Formula  Symmetry  Theory  Result
SrAgZn2Ge  Imm2  r²SCAN  electric field gradient (EFG) V_zz at germanium nuclei 6.34 ×10²¹ V/m²; EFG asymmetry parameter η at the Ge site 0.15; absolute value of the nuclear quadrupole coupling constant of germanium 30.0 MHz; highest pure quadrupole resonance frequency of germanium 5.00 MHz
C13H4F5N  P-1  r2SCAN+rVV10  electric field gradient (EFG) V_zz at nitrogen nuclei -9.23 ×10²¹ V/m²; EFG asymmetry parameter η at the N site 0.13; absolute value of the nuclear quadrupole coupling constant of nitrogen 4.56 MHz; highest pure quadrupole resonance frequency of nitrogen 3.57 MHz
Sr2La2MgRu3O12  P2_1/c  r²SCAN  electric field gradient (EFG) V_zz at strontium nuclei -4.05 ×10²¹ V/m²; EFG asymmetry parameter η at the Sr site 0.70; absolute value of the nuclear quadrupole coupling constant of strontium 29.9 MHz; highest pure quadrupole resonance frequency of strontium 4.78 MHz; electric field gradient (EFG) V_zz at lanthanum nuclei 11.9 ×10²¹ V/m²; EFG asymmetry parameter η at the La site 0.77
NaInPaCl6  P-31c  r2SCAN+rVV10  electric field gradient (EFG) V_zz at sodium nuclei 0.079 ×10²¹ V/m²; EFG asymmetry parameter η at the Na site 0.00; absolute value of the nuclear quadrupole coupling constant of sodium 0.198 MHz; highest pure quadrupole resonance frequency of sodium 0.099 MHz; electric field gradient (EFG) V_zz at indium nuclei 0.38 ×10²¹ V/m²; EFG asymmetry parameter η at the In site 0.00
HfCu4Be  R3m  r²SCAN  electric field gradient (EFG) V_zz at hafnium nuclei -4.20 ×10²¹ V/m²; EFG asymmetry parameter η at the Hf site 0.00; absolute value of the nuclear quadrupole coupling constant of hafnium 343 MHz; highest pure quadrupole resonance frequency of hafnium 73.4 MHz; electric field gradient (EFG) V_zz at beryllium nuclei -0.23 ×10²¹ V/m²; EFG asymmetry parameter η at the Be site 0.00
K3Sr2PaTe6  C2/m  r2SCAN+rVV10  electric field gradient (EFG) V_zz at strontium nuclei 1.08 ×10²¹ V/m²; EFG asymmetry parameter η at the Sr site 0.17; absolute value of the nuclear quadrupole coupling constant of strontium 7.99 MHz; highest pure quadrupole resonance frequency of strontium 1.33 MHz; electric field gradient (EFG) V_zz at protactinium nuclei -1.42 ×10²¹ V/m²; EFG asymmetry parameter η at the Pa site 0.19
CaNbSbO6  P-31c  r²SCAN  electric field gradient (EFG) V_zz at oxygen nuclei 6.06 ×10²¹ V/m²; EFG asymmetry parameter η at the O site 0.38; absolute value of the nuclear quadrupole coupling constant of oxygen 3.75 MHz; highest pure quadrupole resonance frequency of oxygen 1.09 MHz
Ba2SrIn2O6  I4/mmm  r²SCAN  electric field gradient (EFG) V_zz at barium nuclei -8.51 ×10²¹ V/m²; EFG asymmetry parameter η at the Ba site 0.00; absolute value of the nuclear quadrupole coupling constant of barium 48.6 MHz; highest pure quadrupole resonance frequency of barium 24.3 MHz; electric field gradient (EFG) V_zz at strontium nuclei -3.28 ×10²¹ V/m²; EFG asymmetry parameter η at the Sr site 0.00
CsLuFeS3  Cmcm  r2SCAN+rVV10  electric field gradient (EFG) V_zz at cesium nuclei 7.61 ×10²¹ V/m²; EFG asymmetry parameter η at the Cs site 0.62; absolute value of the nuclear quadrupole coupling constant of cesium 0.631 MHz; highest pure quadrupole resonance frequency of cesium 0.130 MHz; electric field gradient (EFG) V_zz at lutetium nuclei 7.01 ×10²¹ V/m²; EFG asymmetry parameter η at the Lu site 0.57
Mg2Ni2RhO6  C2/m  r2SCAN+U  electric field gradient (EFG) V_zz at magnesium nuclei -0.19 ×10²¹ V/m²; EFG asymmetry parameter η at the Mg site 0.24; absolute value of the nuclear quadrupole coupling constant of magnesium 0.915 MHz; highest pure quadrupole resonance frequency of magnesium 0.271 MHz; electric field gradient (EFG) V_zz at nickel nuclei 4.98 ×10²¹ V/m²; EFG asymmetry parameter η at the Ni site 0.01
Ni8PtB2  C2/m  r²SCAN  electric field gradient (EFG) V_zz at boron nuclei -0.27 ×10²¹ V/m²; EFG asymmetry parameter η at the B site 0.75; absolute value of the nuclear quadrupole coupling constant of boron 0.269 MHz; highest pure quadrupole resonance frequency of boron 0.147 MHz
MgZr2In2  P4/mbm  r²SCAN  electric field gradient (EFG) V_zz at magnesium nuclei 0.46 ×10²¹ V/m²; EFG asymmetry parameter η at the Mg site 0.00; absolute value of the nuclear quadrupole coupling constant of magnesium 2.23 MHz; highest pure quadrupole resonance frequency of magnesium 0.669 MHz; electric field gradient (EFG) V_zz at zirconium nuclei 6.28 ×10²¹ V/m²; EFG asymmetry parameter η at the Zr site 0.51